First-principles data

an isolated pair of neutral Os and Ir atoms (lowest electronic state found, head-on collision, by centre-of-mass energy) was studied in scalar-relativistic PBE0 (remark: not checked against measurements; lacks spin-orbit coupling, which matters here), where its apsis of the collision at 1 eV equals 1.771 Å, its apsis of the collision at 3 eV equals 1.714 Å, its apsis of the collision at 10 eV equals 1.594 Å, its apsis of the collision at 30 eV equals 1.433 Å and its apsis of the collision at 100 eV equals 1.215 Å.
an isolated La⁰–Pb⁰ atom pair (head-on impact, CM-frame energies, lowest electronic state obtained) was studied in scalar-relativistic Hartree-Fock (remark: not checked against measurements), where its apsis of the collision at 300 eV equals 1.064 Å, its apsis of the collision at 1000 eV equals 0.796 Å and its apsis of the collision at 3000 eV equals 0.584 Å.
an isolated Fe⁰–Y⁰ atom pair (head-on impact, CM-frame energies, lowest electronic state obtained) was studied in scalar-relativistic CCSD(T) (remark: not checked against measurements; a point of its curve is missing; less sure, as one determinant describes the pair poorly), where its apsis of the collision at 1 eV equals 1.647 Å and its apsis of the collision at 3 eV equals 1.562 Å.
an isolated pair of neutral Lu and Hg atoms (lowest electronic state found, head-on collision, by centre-of-mass energy) was studied in scalar-relativistic r2SCAN (remark: not checked against measurements), where its apsis of the collision at 1 eV equals 2.326 Å, its apsis of the collision at 3 eV equals 2.119 Å, its apsis of the collision at 10 eV equals 1.831 Å, its apsis of the collision at 30 eV equals 1.546 Å, its apsis of the collision at 100 eV equals 1.250 Å and its apsis of the collision at 300 eV equals 1.005 Å.
an isolated Rh⁰–Xe⁰ atom pair (head-on impact, CM-frame energies, lowest electronic state obtained) was studied in scalar-relativistic CCSD(T) (remark: not checked against measurements), where its apsis of the collision at 1000 eV equals 0.721 Å and its apsis of the collision at 3000 eV equals 0.521 Å.